DFT results

Calculations on an O vacancy with added H and OH near the interface of GeO2 on Ge(001) (0.4 Å into the a-GeO2 from interface 1) with HISS (remark: one site in one model; a lower structure may be missing; not checked against measurements) yield a ΔE_rxn for passivation against H2 and O2 molecules at a mid-gap EF of Ge (negative exothermic) of -3.58 eV and a passivation reaction energy (negative if exothermic) from H2O (Fermi level at mid-gap of Ge) of -0.82 eV.